DFT results

Within PBEsol, MgTlBiCl6 in P312 ((11-20) plane strained biaxially by +1.2%) is found to have a calculated band gap of 3.50 eV.
Rb2NaLiZn2O4 in Cm was studied in r2SCAN+rVV10, where its volume equals 14.7 A^3/atom.